Simulation summary

La$_2$ZnO$_4$ (Cmce) by PBE => reciprocal of the direction-averaged inverse hole effective mass 0.769 m0
SnCdBi$_4$Te$_8$, nanosheet by PBEsol (remark: doubtful: the gap is so narrow that the bands may be inverted) => reciprocal of the direction-averaged inverse hole effective mass 0.602 m0
TaNb$_2$VO$_{10}$ (Pm) by LDA => reciprocal of the direction-averaged inverse hole effective mass 2.172 m0
AuSbW2O8 (P2) by PBEsol => reciprocal of the direction-averaged inverse hole effective mass 1.165 m0
AgBiPCl, nanosheet, isotropic in-plane strain of +2% by PBEsol (remark: doubtful: the gap is so narrow that the bands may be inverted) => reciprocal of the direction-averaged inverse hole effective mass 0.157 m0
YAlO3 (Imma), -1% biaxial strain in the (001) plane by PBE => reciprocal of the direction-averaged inverse hole effective mass 0.978 m0
CaNb$_2$O$_6$ (P4$_2$/mnm) by PBE => reciprocal of the direction-averaged inverse hole effective mass 2.451 m0
BaSrZr$_2$O$_6$ (Cmcm), biaxial ε$_∥$ = +1.6%, (001) plane by r2SCAN (remark: doubtful) => reciprocal of the direction-averaged inverse hole effective mass 3.184 m0
Na3HI2 (P4/mmm) by PBE+D3(BJ) => reciprocal of the direction-averaged inverse hole effective mass 1.380 m0, C$_{11}$ 30.13 GPa, C$_{12}$ 9.98 GPa, C$_{13}$ 1.32 GPa, C$_{33}$ 21.91 GPa
CdIn2O4 (Fd-3m), on the lattice of CdGa2O4 by PBE+D3(BJ) (remark: doubtful) => reciprocal of the direction-averaged inverse hole effective mass 1.493 m0
HfSn3O8 (P2/m), -1.2% biaxial strain in the (001) plane by PBEsol => reciprocal of the direction-averaged inverse hole effective mass 1.590 m0, strain energy per atom 3.185 meV per atom, mean in-plane stress σ$_∥$ (positive = tensile) -3.199 GPa
Ga$_3$AlP$_3$As (Cm) by GLLB-SC => reciprocal of the direction-averaged inverse hole effective mass 0.241 m0
MgTiO$_3$ (P4mm) by SCAN (remark: doubtful) => reciprocal of the direction-averaged inverse hole effective mass 1.380 m0
Rb$_2$SBr$_3$I$_3$ (R3m), sheared by +1.5% between the [0001] and [1$\bar{1}$00] axes by GLLB-SC => reciprocal of the direction-averaged inverse hole effective mass 0.926 m0
Zn$_4$Sn$_2$SiGeN$_8$ (P1), biaxial ε$_∥$ = -2%, (001) plane by PW91 => reciprocal of the direction-averaged inverse hole effective mass 0.470 m0
Ge$_5$Si (Imm2), (001) plane strained biaxially by +1.5%, remaining dimensions unchanged by GFN1-xTB (tight binding) (remark: doubtful: the gap is so narrow that the bands may be inverted) => reciprocal of the direction-averaged inverse hole effective mass 0.035 m0
InBN$_2$ (P3m1) by PBE => reciprocal of the direction-averaged inverse hole effective mass 0.392 m0
ordered AlAs$_{0.875}$Sb$_{0.125}$ (Pm) by vdW-DF-C09 => reciprocal of the direction-averaged inverse hole effective mass 0.305 m0
ZrSi$_7$C$_8$ (P3m1) by GFN1-xTB (tight binding) => reciprocal of the direction-averaged inverse hole effective mass 1.265 m0
Ga$_5$AlAs$_6$ (R3) by r2SCAN+rVV10 => reciprocal of the direction-averaged inverse hole effective mass 0.176 m0
GaAl$_2$BN$_4$ (Pmm2), under 8 GPa pressure by r2SCAN => reciprocal of the direction-averaged inverse hole effective mass 1.158 m0
MgZnGe$_2$O$_6$ (R3) by PBEsol => reciprocal of the direction-averaged inverse hole effective mass 2.179 m0
Ga3AlN4 (Cm), -1.5% uniaxial strain along [001] by PBEsol => reciprocal of the direction-averaged inverse hole effective mass 0.535 m0, strain energy per atom 2.353 meV per atom, σ$_{uniaxial}$ (tensile > 0) -4.413 GPa
NaBaHfBiO$_6$ (F$\bar{4}$3m), uniaxially strained by -0.75% along [110] by PBE (remark: doubtful) => reciprocal of the direction-averaged inverse hole effective mass 1.472 m0
TiSi$_2$O$_6$ (C222), biaxial ε$_∥$ = -0.75%, (100) plane by RPBE+U => reciprocal of the direction-averaged inverse hole effective mass 2.215 m0
GaScO3 (R3c) by PBE (remark: doubtful) => reciprocal of the direction-averaged inverse hole effective mass 2.012 m0
ordered In$_{0.5}$Ga$_{0.5}$Se, nanosheet by r2SCAN (remark: doubtful) => reciprocal of the direction-averaged inverse hole effective mass 3.041 m0
ordered Ge$_{0.125}$Si$_{0.875}$C (P3m1) by WC => reciprocal of the direction-averaged inverse hole effective mass 0.628 m0
Ga$_5$AlN$_6$ (P3m1) by r2SCAN+rVV10 => reciprocal of the direction-averaged inverse hole effective mass 0.550 m0
SnZn$_3$O$_4$ (P3m1) by PBE (remark: doubtful: the gap is so narrow that the bands may be inverted) => reciprocal of the direction-averaged inverse hole effective mass 0.896 m0
WO3 (P4/nmm), +1.5% uniaxial strain along [001] by PW91 (remark: doubtful) => reciprocal of the direction-averaged inverse hole effective mass 1.634 m0
FeGa$_3$ (P4$_2$/mnm), biaxial ε$_∥$ = +1%, (001) plane by PBE => reciprocal of the direction-averaged inverse hole effective mass 1.433 m0, strain energy per atom 1.771 meV per atom, mean in-plane stress σ$_∥$ (positive = tensile) 1.763 GPa